TiO2-II (space group No. 60) by r2SCAN+U → density ρ 4.31 g/cm3, decomposition energy (negative if stable) 6 meV atom⁻¹ [experimental value: density = 4.37 g/cm³ (srilankite)]
tetragonal Ta4V13W2CrB16 (space group No. 87) by r2SCAN meta-GGA → density ρ 8.87 g/cm3, decomposition energy (negative if stable) 93 meV atom⁻¹, cohesive energy (E_coh) 6.60 eV per atom, DOS(EF) 0.34 per eV per atom
hexagonal InBi (space group No. 186) by r2SCAN meta-GGA → density ρ 6.96 g/cm3, decomposition energy (negative if stable) 14 meV atom⁻¹, DOS(EF) 0.02 per eV per atom
trigonal LiTiSCl3 (space group No. 162) by rev-vdW-DF2 → density ρ 2.63 g/cm3, decomposition energy (negative if stable) 7 meV atom⁻¹
tetragonal Y2IrO5 (space group No. 115) by r2SCAN meta-GGA → density ρ 7.27 g/cm3, decomposition energy (negative if stable) 76 meV atom⁻¹, cohesive energy (E_coh) 6.41 eV per atom
monoclinic MnPdGe2 (space group No. 11) by r2SCAN meta-GGA → density ρ 8.04 g/cm3, decomposition energy (negative if stable) 36 meV atom⁻¹, cohesive energy (E_coh) 4.04 eV per atom, DOS(EF) 0.29 per eV per atom
orthorhombic ordered W0.5Mo1.5N3 (space group No. 63) by r2SCAN meta-GGA → density ρ 8.61 g/cm3, decomposition energy (negative if stable) 25 meV atom⁻¹, cohesive energy (E_coh) 5.87 eV per atom, DOS(EF) 0.05 per eV per atom
rhombohedral NbMoSn2 (space group No. 166) by r2SCAN meta-GGA → density ρ 8.96 g/cm3, decomposition energy (negative if stable) 81 meV atom⁻¹, cohesive energy (E_coh) 4.66 eV per atom, DOS(EF) 0.63 per eV per atom